- TiO2-II, +2.4% axial strain along [010] at fixed cross-section: mBEEF E(ε) − E(0) 5.046 meV/atom, uniaxial stress (+ tensile, − compressive) 7.079 GPa
- CaZn2PBr3 (space group Pm): DFT-LDA frequency of the lowest Γ-point optical mode (negative values denote imaginary frequencies) 44.32 1/cm
- ordered In0.25Al0.75As0.25Sb0.75 (space group R3m): r2SCAN meta-GGA ΔHf -0.30 eV/atom
- Al3Ga2Sc (space group P-4m2): HSE06 hybrid DFT ΔHf -0.25 eV/atom